DFT results

DFT (PBEsol) gives CoRhF$_6$ (space group R-3) a ΔH$_f$ of -1.65 eV per atom.

r2SCAN meta-GGA gives MgCdHgS$_3$ (space group Imm2) an average volume per atom of 24.7 A^3/atom.

HSE06 hybrid DFT gives Cr$_3$GaC$_2$ (space group P6$_3$/mmc) (-0.5% uniaxial strain along [11-20]) a near-Fermi-level density of states (DOS, window half-width ≈ 0.4 eV) of 0.259 states/eV per atom, a near-E$_F$ spin polarization of 21.57 % and a largest local spin magnetic moment μ$_{spin}$ of 2.156 Bohr magnetons.

r2SCAN+D3(BJ) gives C$_4$H$_8$N$_{10}$O$_8$ (space group P-1) (at 3 GPa) a distance from oxygen to the furthest atom in its first coordination sphere of 1.345 angstrom and a relative volume change of -10.52 %.

optPBE-vdW gives LaFe2AlO6 (space group P4/mmm) an average volume per atom of 11.1 A^3/atom.

HSE06 hybrid DFT gives Nb7Ni (space group R-3m) (-1% uniaxial strain along [11-20]) a theoretical band gap E$_g$ of 0.00 eV.

LDA (VWN) predicts that CaCd$_5$As$_4$ (space group P-3m1) has a near-Fermi-level density of states (DOS, window half-width ≈ 0.2 eV) of 0.180 states/eV per atom.

r2SCAN meta-GGA gives Mg3Hg2Se5 (space group I-4m2) a theoretical smallest valence-to-conduction band gap at the same k-point of 0.969 eV.

DFT (PBEsol) predicts that TiNi$_2$Al$_5$ (space group I4/mmm) has an average volume per atom of 13.6 A^3/atom.

rev-vdW-DF2 gives SnPtS4 (space group P3m1) (-3% biaxial strain in the (0001) plane) an average volume per atom of 20.5 A^3/atom.

DFT (PBEsol) gives UCu$_2$P$_2$O$_{10}$ (space group C2/m) (+1% biaxial strain in the (010) plane) a largest local spin magnetic moment μ$_{spin}$ of 0.611 Bohr magnetons, a strain energy per atom of 1.114 meV/atom and an average in-plane stress (σ$_{xx}$ + σ$_{yy}$)/2 (tensile > 0) of 1.295 GPa.

HSE06 hybrid DFT predicts that ZrIn3 (space group I4/mmm) has a theoretical band gap E$_g$ of 0.00 eV.